According to PBEsol ΔSCF on r²SCAN+rVV10 geometries, a Br atom (bonded to 2 Ga of the surface) of reacted HBr (split into Br (on Ga) and H (on O)) on bare β-Ga2O3(010) (coverage 0.73 per nm²) (remark: not checked against measurements; the surface is metastable, as it has a lower form; other products may be lower) has a core-level Br 3d5/2 binding-energy shift (relative to Br bonded to H in gaseous HBr) of -1.63 eV.
According to PBEsol ΔSCF on r²SCAN+rVV10 geometries, a Br atom (bonded to 3 Ir of the surface; Br-surface Ir 2.54 to 2.80 Å) of reacted SiBr4 (split into Br2Si (on Ir and O) and 2 × Br (on Ir)) on Ir(111) surface with a 1/4 ML (2×2) oxygen overlayer in fcc hollow sites (coverage 0.98 × 10¹⁴ cm⁻²) (remark: not checked against measurements; other products may be lower) has a core-level Br 3d5/2 binding-energy shift (relative to Br bonded to Si in gaseous SiBr4, after adding the adsorbate-free surface's work function) of -2.14 eV.
According to HSE06 ΔSCF on r²SCAN+rVV10 geometries, a Br atom (in Br3Si; bonded to Si; one of 2 alike) of reacted SiBr4 (split into Br3Si (on O and Zr) and Br (on Zr)) on bare, unpassivated (-111) surface of the monoclinic polymorph of ZrO2 (coverage 0.75 × 10¹⁴ cm⁻²) (remark: not checked against measurements; other products may be lower) has a core-level Br 3d5/2 binding-energy shift (relative to Br bonded to Si in gaseous SiBr4) of -0.75 eV.